Task: estimate the r²SCAN result for PdPt3S3Te (Pm).
Answer: volume 20.6 Å^3/atom

Q: What does PET-OMat-S (machine-learned potential) give for AlFe2Mn (I4/mmm) (biaxially strained by +2% in the (100) plane)?
A: The volume is 11.8 Å^3/atom.